{"formula": "gas-phase dissociative ionization e⁻ + Ga(tBu) → Ga + tBu⁺ + 2 e⁻", "xc": "PBE0-D3(BJ)//ωB97X-D3(BJ)", "remark": "not checked against measurements", "thermodynamic threshold energy at 0 K [eV]": 8.78}
{"formula": "reaction NHBr2(g) + e⁻ → NHBr⁻(g, weakly bound fragment complex) + Br(g)", "xc": "CCSD(T)//ωB97X-D3(BJ)", "remark": "not checked against measurements", "thermodynamic threshold energy at 0 K [eV]": -0.01}
{"formula": "gas-phase ion-pair formation e⁻ + GeMe2Cl2 → GeMe2Cl⁺ + Cl⁻ + e⁻", "xc": "CCSD(T)//ωB97X-D3(BJ)", "remark": "not checked against measurements", "thermodynamic threshold energy at 0 K [eV]": 7.72}
{"formula": "gas-phase ion-pair formation e⁻ + ZnMe(OSiH3) → Zn(OSiH3)⁻ + CH3⁺ + e⁻", "xc": "PBE0-D3(BJ)//ωB97X-D3(BJ)", "remark": "not checked against measurements", "thermodynamic threshold energy at 0 K [eV]": 11.14}
{"formula": "HfO + O⁺ + 2e⁻ channel in the electron ionization of gas-phase HfO2", "xc": "CCSD(T)//ωB97X-D3(BJ)", "remark": "not checked against measurements", "thermodynamic threshold energy at 0 K [eV]": 18.81}
{"formula": "the gas-phase dissociative ionization e⁻ + SnHEt → SnH + C2H5⁺ + 2 e⁻", "xc": "ωB97M-V//ωB97X-D3(BJ)", "remark": "not checked against measurements", "thermodynamic threshold energy at 0 K [eV]": 10.09}
{"formula": "SeCl⁻ + SH channel of dissociative attachment to SeCl(SH) in the gas phase", "xc": "B2GP-PLYP-D3(BJ)//ωB97X-D3(BJ)", "remark": "not checked against measurements", "thermodynamic threshold energy at 0 K [eV]": -0.05}
{"formula": "electron-induced breakup of a free Nb(OH) molecule into atomic niobium, the OH⁺ cation and 2 outgoing electrons", "xc": "PBE0-D3(BJ)//ωB97X-D3(BJ)", "remark": "not checked against measurements", "thermodynamic threshold energy at 0 K [eV]": 17.54}
{"formula": "gas-phase dissociative electron attachment e⁻ + PH2Me → PHMe⁻ + H", "xc": "r2SCAN-D4//ωB97X-D3(BJ)", "remark": "not checked against measurements", "thermodynamic threshold energy at 0 K [eV]": 2.54}
{"formula": "dissociative electron capture by gaseous CoHCl2 to give CoHCl⁻ and atomic chlorine", "xc": "CCSD(T)//ωB97X-D3(BJ)", "remark": "not checked against measurements; spin-contaminated", "thermodynamic threshold energy at 0 K [eV]": 0.80}
{"formula": "the gas-phase dissociative electron attachment e⁻ + SnMe3(acac) → SnMe3⁻ + acac", "case": "acac: acetylacetonato", "xc": "r2SCAN-D4//ωB97X-D3(BJ)", "remark": "not checked against measurements", "thermodynamic threshold energy at 0 K [eV]": 1.65}
{"formula": "the gas-phase dissociative electron attachment e⁻ + nOctSH → CH3CH2CH2CH2CH2CH2CH2CHSH⁻ + H", "case": "parent molecule: 1-octanethiol", "xc": "PBE0-D3(BJ)//ωB97X-D3(BJ)", "remark": "not checked against measurements", "thermodynamic threshold energy at 0 K [eV]": 3.25}
{"formula": "dissociative attachment of a free electron to an isolated AlS molecule producing Al and S⁻", "xc": "r2SCAN-D4//ωB97X-D3(BJ)", "remark": "not checked against measurements", "thermodynamic threshold energy at 0 K [eV]": 2.27}
{"formula": "gas-phase DEA channel TiF4(py) + e⁻ → TiF4⁻ + py", "case": "py: pyridine", "xc": "PBE0-D3(BJ)//ωB97X-D3(BJ)", "remark": "not checked against measurements", "thermodynamic threshold energy at 0 K [eV]": -0.75}
{"formula": "gas-phase dissociative ionization e⁻ + SiCl2(SMe2) → SiCl(SMe2) + Cl⁺ + 2 e⁻", "xc": "PBE0-D3(BJ)//ωB97X-D3(BJ)", "remark": "not checked against measurements", "thermodynamic threshold energy at 0 K [eV]": 17.18}
{"formula": "SeI2 + I⁺ + 2e⁻ channel in the electron ionization of gas-phase SeI3", "xc": "ωB97M-V//ωB97X-D3(BJ)", "remark": "not checked against measurements", "thermodynamic threshold energy at 0 K [eV]": 10.48}
{"formula": "gas-phase dissociative ionization e⁻ + SiH(NHtBu)2 → Si(NHtBu)2 + H⁺ + 2 e⁻", "xc": "B2GP-PLYP-D3(BJ)//ωB97X-D3(BJ)", "remark": "not checked against measurements", "thermodynamic threshold energy at 0 K [eV]": 15.26}
{"formula": "gas-phase ion-pair dissociation e⁻ + CoHF → CoF⁺ + H⁻ + e⁻", "xc": "PBE0-D3(BJ)//ωB97X-D3(BJ)", "remark": "not checked against measurements", "thermodynamic threshold energy at 0 K [eV]": 10.94}
{"formula": "OH⁻ formation from gaseous H3PO3 by electron-induced ion-pair dissociation, leaving HOPHO⁺", "case": "parent molecule: phosphonic acid", "xc": "r2SCAN-D4//ωB97X-D3(BJ)", "remark": "not checked against measurements", "thermodynamic threshold energy at 0 K [eV]": 11.60}
{"formula": "dissociative electron capture by gaseous MoCl3I to give MoCl2I⁻ and atomic chlorine", "xc": "CCSD(T)//ωB97X-D3(BJ)", "remark": "not checked against measurements; some of this molecule's thresholds have a large triples correction", "thermodynamic threshold energy at 0 K [eV]": 0.74}
{"formula": "dissociative electron capture by gaseous MnI(CO)4 to give Mn(CO)4⁻ and atomic iodine", "xc": "r2SCAN-D4//ωB97X-D3(BJ)", "remark": "not checked against measurements; the double hybrid and the other functionals disagree", "thermodynamic threshold energy at 0 K [eV]": 0.28}
{"formula": "gas-phase dissociative ionization e⁻ + AlH(SMe) → Al(SMe) + H⁺ + 2 e⁻", "xc": "r2SCAN-D4//ωB97X-D3(BJ)", "remark": "not checked against measurements", "thermodynamic threshold energy at 0 K [eV]": 15.65}
{"formula": "gas-phase ion-pair dissociation e⁻ + CrOBr2 → CrOBr⁺ + Br⁻ + e⁻", "xc": "CCSD(T)//ωB97X-D3(BJ)", "remark": "not checked against measurements; some of this molecule's thresholds have a large triples correction; spin-contaminated; a ground state's spin is unsure", "thermodynamic threshold energy at 0 K [eV]": 8.90}
{"formula": "the gas-phase dissociative ionization e⁻ + RuO4 → RuO3⁺ + O + 2 e⁻", "xc": "B2GP-PLYP-D3(BJ)//ωB97X-D3(BJ)", "remark": "not checked against measurements; the double hybrid and the other functionals disagree; spin-contaminated", "thermodynamic threshold energy at 0 K [eV]": 17.36}
{"formula": "the gas-phase ion-pair formation e⁻ + SnMe3(NCO) → SnMe3⁺ + NCO⁻ + e⁻", "xc": "PBE0-D3(BJ)//ωB97X-D3(BJ)", "remark": "not checked against measurements", "thermodynamic threshold energy at 0 K [eV]": 7.02}
{"formula": "dissociative electron capture by gaseous WOBr2 to give WBr2⁻ and atomic oxygen", "xc": "ωB97M-V//ωB97X-D3(BJ)", "remark": "not checked against measurements; a ground state's spin is unsure", "thermodynamic threshold energy at 0 K [eV]": 5.57}
{"formula": "SiI2 + O⁻ channel of DEA to gaseous SiOI2", "xc": "CCSD(T)//ωB97X-D3(BJ)", "remark": "not checked against measurements", "thermodynamic threshold energy at 0 K [eV]": 4.10}
{"formula": "gas-phase dissociative electron attachment e⁻ + In(O)Me → InO + CH3⁻", "xc": "PBE0-D3(BJ)//ωB97X-D3(BJ)", "remark": "not checked against measurements", "thermodynamic threshold energy at 0 K [eV]": 2.21}
{"formula": "electron-impact ion-pair formation of Ni⁺ and Br⁻ from gas-phase NiBr", "xc": "CCSD(T)//ωB97X-D3(BJ)", "remark": "not checked against measurements", "thermodynamic threshold energy at 0 K [eV]": 7.71}
{"formula": "dissociative electron attachment to gas-phase SiH2=NH forming SiHNH⁻ + H", "case": "parent molecule: silanimine", "xc": "CCSD(T)//ωB97X-D3(BJ)", "remark": "not checked against measurements", "thermodynamic threshold energy at 0 K [eV]": 1.71}
{"formula": "gas-phase dissociative electron attachment e⁻ + AlH(NMe3) → Al(NMe3) + H⁻", "xc": "B2GP-PLYP-D3(BJ)//ωB97X-D3(BJ)", "remark": "not checked against measurements", "thermodynamic threshold energy at 0 K [eV]": 2.53}
{"formula": "the gas-phase dissociative electron attachment e⁻ + TiOBr → TiBr + O⁻", "xc": "r2SCAN-D4//ωB97X-D3(BJ)", "remark": "not checked against measurements", "thermodynamic threshold energy at 0 K [eV]": 5.59}